Computed values

PBEsol on HSE06 geometries predicts that the mean line of the regular N atoms inside the amorphous Si2N2O in a stack of Si2N2O/Si(001) stack (remark: one small model of the interface) has a SD of the initial-state N 1s CLS over atomic sites of 0.35 eV.